Calculated properties

[HSE06 on r²SCAN geometries] a-InGaZnO (In:Ga:Zn = 1:3:6), Zn atom (bonded to 4 O at 1.90 to 2.05 Å), defect-free, melt-quenched sample 5 (remark: such values missed their lab check; a learned potential made the glass; the sign means little, as η is near 1): ⁶⁷Zn quadrupolar coupling constant C_Q = 18.1 MHz
[PBEsol on HSE06 geometries] wurtzite GaN (P63mc), In on Ga's site next to Li on Ga's site, charge 0, spin 1, about C1 symmetry, nucleus: In with 4 N at 2.09 to 2.12 Å, part of the defect, 3.81 Å from the atom with the most spin: e²Qq/h of ¹¹⁵In = -69.3 MHz, N↑ − N↓ in the atom's Voronoi cell = 0.004 electrons
[RPBE on r²SCAN geometries] TiAlN2 (I41/amd), Pd migration by the vacancy mechanism, an ordered alloy, on N's site, paired with a vacancy of N (remark: the same calculation in r2SCAN missed its lab check): Q at fixed vacancy concentration = 2.36 eV
[HISS] 4H-CSi (P6₃mc), substitutional phosphorus on the carbon site next to interstitial carbon (P_C–Cᵢ), C_h site, net magnetic moment 1 μB when the charge is 0 and 0 μB when it is -1 (remark: such barriers missed their lab check, and real ones can be far lower): classical barrier for electron capture at charge state 0 (configuration-coordinate diagram) = 0.26 eV, nonradiative electron capture barrier in the Marcus approximation, charge state 0 before capture = 0.14 eV
[G0W0@ωB97X-D3(BJ)//ωB97X-D3(BJ)] gaseous Mo(CO)2(NH3), name: amminedicarbonylmolybdenum (remark: not checked against measurements; a ground state's spin is unsure): negative of the energy of occupied level 7 relative to vacuum, counted from the highest, degenerate levels grouped = 13.6 eV, negative of the energy of occupied level 8 relative to vacuum, counted from the highest, degenerate levels grouped = 16.6 eV, negative of the energy of occupied level 9 relative to vacuum, counted from the highest, degenerate levels grouped = 18.2 eV, negative of the energy of occupied level 10 relative to vacuum, counted from the highest, degenerate levels grouped = 29.3 eV, negative of the energy of occupied level 11 relative to vacuum, counted from the highest, degenerate levels grouped = 31.8 eV
[LAK with a full core hole on r²SCAN geometries] amorphous Ga-Zn oxide (Ga:Zn = 5:1), O atom (neighbours Ga at 1.78 Å (which has 4 O), Ga at 1.87 Å (5 O), Ga at 2.09 Å (6 O)), defect-free, quenched sample 7, 1 eV broadening, energy scale calibrated to ZnO's measured peak (remark: such values missed their lab check; a learned potential made the glass): O K-edge onset energy (σ = 0.25 Mb) = 532.43 eV, O K-edge XAS centroid (528–548 eV) = 538.90 eV, O K-edge XANES peak energy (peak 1 of 2) = 534.7 eV, E_peak (O K-edge XAS, 2nd of 2 peaks) = 541.9 eV
[r²SCAN-D4/SMD//B3LYP-D4] aqueous cleavage of the Ge-O bond of Ge(GeH3)3-OGeH3 (a cluster model of germanium's native oxide) by acid hydrolysis with H3O⁺, 3 additional explicit water molecules, 1 M etchant, associative mechanism (remark: this method missed its lab check): Gibbs free energy of association of the separated reactants into the reactant complex at 25 °C = 14.9 kJ/mol, ΔG of the adduct intermediate with respect to the separate reactants at 25 °C = 30.8 kJ/mol, relative Gibbs energy of TS2 (Ge-O cleavage and H transfer, 25 °C, separated reactants = 0) = 25.9 kJ/mol, Gibbs free energy of the product complex relative to the separated reactants at 25 °C = 21.1 kJ/mol
[r2SCAN] amorphous gallium zinc oxide with an atomic Ga:Zn ratio of 1:1, O atom (bonded to 1 Ga and 3 Zn at 1.93 to 2.00 Å), defect-free, melt-quenched sample 5 (remark: such values missed their lab check; a learned potential made the glass): C_Q(¹⁷O) = 3.30 MHz, EFG asymmetry parameter η = 0.58